First-principles data

[RS-DDH] Ga2 In1 P3 (Pmn21), neutral antisite Ga on the P sublattice (Ga_{P}) (next to 1 Ga and 3 In), 24-atom cell (remark: doubtful: the moment doesn't fit the electron count, so bands are partly filled on this k-mesh): theoretical E_LUMO − E_HOMO = 0.000 eV, total magnetic moment per cell = 1 μB, maximum atom-resolved spin moment = 0.109 μB
[DFT (LDA)] Cd1 Ge1 Li2 (110) surface (Fm-3m), 9.0 Å film: density of states N(E) averaged over approximately EF ± 0.2 eV = 0.256 states/eV per atom
[r2SCAN+D3(BJ)] Te1 Zn1 (P-3m1), neutral interstitial H (H_{i}), 36-atom cell: largest atomic shift in the host crystal = 1.527 angstrom
[hybrid DFT (HSE06)] C1 Ni3 Zn1 (Pm-3m), Ga at the Zn position (Ga_{Zn}), 1 in 8: density of states N(E) averaged over approximately EF ± 0.4 eV = 0.471 states/eV per atom
[MACE-MPA-0 (machine-learned potential)] Hf2 O3 S3 Zr2 (Cm) (remark: doubtful: the cell and its end members may not have kept one structure): enthalpy of mixing ΔH_mix from the C2/m end members HfZrS3 and HfZrO3 = -8.421 meV per atom
[TPSSh] K1 P1 Zn1 (P-6m2): theoretical maximum bandgap in the neighbourhood of the Fermi energy = 1.441 eV, theoretical E_LUMO − E_HOMO = 1.441 eV
[hybrid DFT (HSE06)] Co1 Mo1 Ti1 V1 (P4mm), Cu at the Co position (Cu_{Co}), 1 in 8 (remark: doubtful: it includes the strain energy of another functional's geometry): ΔE_sub = 0.0 eV
[DFT (r2SCAN)] Au1 Pt1 (10-10) surface (P63/mmc), 14.5 Å film: workfunction = 5.5 eV
[DFT-PBEsol] Ni2 Ta3 (110) surface (I4/mmm), 6.7 Å film: specific surface energy = 2.7 J m-2
[DFT-PBEsol] Ta3FeS6 (P6322), Ru substituting for Fe, 1 in 4: density of states N(E) averaged over approximately EF ± 0.4 eV = 0.355 states/eV per atom, DOS spin polarization near EF = 1.22 %, total magnetic moment per cell = 1.623 μB, maximum atom-resolved spin moment = 0.415 μB
[DFT (r2SCAN)] Cu3 La2 Pd1 Sn4 (C222), Sb at the Sn position (Sb_{Sn}) (site 2 of 3), 1 in 12: unit cell dimension a = 6.458 angstrom, b-axis lattice constant = 6.452 angstrom, unit-cell parameter c = 10.50 angstrom, mean distance between the dopant and its 4 nearest neighbours = 2.658 angstrom, volume change per atom = 0.246 %
[MS-PBEl] Ag1 Ba2 Ge3 Zn4 (P-4m2), neutral Ag monovacancy (V_{Ag}), 40-atom cell, from the pure elements (remark: doubtful: it includes the strain energy of another functional's geometry): formation energy E_f = 0.3 eV
[hybrid DFT (HSE06)] Cd2ZnSSe2 (P3m1), neutral H interstitial, 36-atom cell: theoretical maximum bandgap in the neighbourhood of the Fermi energy = 1.316 eV, theoretical E_LUMO − E_HOMO = 0.000 eV
[DFT-PBEsol] TiTaRuAl5 (P4/mmm): density of states N(E) averaged over approximately EF ± 0.4 eV = 0.641 states/eV per atom
[HSE12s] Co1 La2 Ni1 O6 (11-20) surface (R-3), 5.4 Å film: net magnetic moment μ = 0.3 μB/atom
[r2SCAN+D3(BJ)] Ga1 In3 Se4 (P1), neutral Ga monovacancy (V_{Ga}) (site 1 of 2), 32-atom cell: average outward breathing displacement of the defect's nearest neighbours = -0.404 angstrom, largest atomic shift in the host crystal = 0.875 angstrom